{"compound": "outward migration of hydrogen at the Mo(321) stepped surface", "system": "the most weakly bound atom of an adsorbed layer of 14.4 H atoms/nm² (8 per cell), with the others left on the surface, from its most stable site up to 2.15 Å deep to that on the surface, no tunneling", "method": "rev-vdW-DF2 + harmonic transition-state theory", "remark": "not checked against measurements; almost no barrier, so only a formal rate", "log₁₀(k/s⁻¹) at 200 °C": 13.0, "log₁₀(k/s⁻¹) at 300 °C": 13.1, "log₁₀(k/s⁻¹) at 400 °C": 13.1}
{"compound": "gas-phase reaction Al(N(CH3)2)2(MeCp) → AlH(N(CH3)2)(MeCp) + CH3NCH2", "method": "transition-state theory on CCSD(T)//PBE0-D3(BJ) with Lindemann falloff", "remark": "the same calculation in ωB97M-V missed its lab check on main-group rates", "log10 of the rate constant in s⁻¹ at 300 °C in 100 Pa of N2": -3.3}
{"compound": "silicon-rich hydrogenated amorphous silicon nitride (SiN:H) with 13% H (modelled as Si52N56H16)", "system": "reaction Si-H + H2O → Si-OH + H2 of one molecule with one Si-H bond, at one 1.49 Å bond picked for a low transition state, with the attacked Si bonded to 1 H, 2 N and 1 Si, and the leaving H to 1 Si", "method": "transition-state theory on r²SCAN+rVV10", "remark": "not checked against measurements; the glass is a bond-switching model; may be several orders of magnitude too high; no tunnelling or back reaction", "base-10 logarithm of the unimolecular rate constant in s⁻¹ for reaction of the pre-reactive complex at 25 °C": 3.3, "decadic logarithm of the rate in s⁻¹, normalised per bond, with the dissolved molecules in equilibrium with 1 bar of gas at 25 °C": -5.2}
{"compound": "inward transport of oxygen atoms at the (0001)-oriented ruthenium surface", "system": "1.7 oxygen atoms nm⁻², surface to subsurface (depth ≤ 2.15 Å), most stable site in each region", "method": "rev-vdW-DF2 + harmonic transition-state theory", "log₁₀(k/s⁻¹) at 200 °C": -30.4, "log₁₀(k/s⁻¹) at 300 °C": -22.8, "log₁₀(k/s⁻¹) at 400 °C": -17.5}
{"compound": "outward diffusion of O at the Al-terminated RuAl(100) surface", "system": "1.4 O atoms/nm², from its most stable site up to 2.15 Å deep to that on the surface", "method": "rev-vdW-DF2 + harmonic transition-state theory", "remark": "not checked against measurements", "log₁₀(k/s⁻¹) at 200 °C": 9.8, "log₁₀(k/s⁻¹) at 300 °C": 10.3, "log₁₀(k/s⁻¹) at 400 °C": 10.8}
{"compound": "gas-phase reaction Ta((CH3)3CN)(N(CH3)2)3 → TaH((CH3)3CN)(N(CH3)2)2 + CH3NCH2", "method": "transition-state theory on PBE0-D3(BJ) with Lindemann falloff", "remark": "the same calculation in ωB97M-V missed its lab check on main-group rates; the saddle lies below the separated products", "log10 of the rate constant in s⁻¹ at 300 °C in 100 Pa of N2": -4.6}
{"compound": "Al2O3 with an amorphous structure", "system": "reaction Al-O + H2S → Al-SH + H-O of one molecule with one Al-O bond, representative scissile bond of 1.82 Å, attacked Al center 5-fold coordinated by O, departing O 3-fold by Al, angled 118° and 132° from that bond", "method": "transition-state theory on r²SCAN+rVV10", "remark": "not checked against measurements; a learned potential made the glass; other bonds change too; may be several orders of magnitude too high; the search is unsure in glasses with a metal; the attacked bond doesn't fully break; no tunnelling or back reaction", "base-10 logarithm of the unimolecular rate constant in s⁻¹ for reaction of the pre-reactive complex at 25 °C": 11.5}
{"compound": "gas-phase reaction SiH(CH3)3 → Si(CH3)2 + CH4", "method": "transition-state theory on ωB97M-V//PBE0-D3(BJ) with Lindemann falloff", "remark": "this method missed its lab check on main-group rates", "log10 of the rate constant in s⁻¹ at 300 °C in 100 Pa of N2": -15.3}